Simulation summary

* reaction 2 Ni(acac)2(g) + 7/2 [AlCl3]2(g) + 13/2 H2(g) → Ni2Al3(s) + 4 Al(acac)Cl2(g) + 13 HCl(g), acac: acetylacetonate: rev-vdW-DF2 (remark: this method missed its lab check, putting depositions too far uphill) electronic reaction energy ΔE_r 4.41 eV, Gibbs free energy of reaction at 200 °C and 1 bar partial pressure of each gas 0.74 eV, Gibbs free energy of reaction at 300 °C and 1 bar partial pressure of each gas -0.01 eV, Gibbs free energy of reaction at 400 °C and 1 bar partial pressure of each gas -0.75 eV
* the reaction Ni(CH2CHCH2)Cp(g) + 3 CH3CH(CH3)OH(g) → Ni(s) + 3 CH3C(CH3)O(g) + 8/3 CH3CHCH2(g): optB88-vdW//rev-vdW-DF2 (remark: this method missed its lab check, putting depositions too far uphill) electronic reaction energy ΔE_r -0.26 eV, Gibbs free energy of reaction at 200 °C and 1 bar partial pressure of each gas -2.22 eV, Gibbs free energy of reaction at 300 °C and 1 bar partial pressure of each gas -2.58 eV, Gibbs free energy of reaction at 400 °C and 1 bar partial pressure of each gas -2.94 eV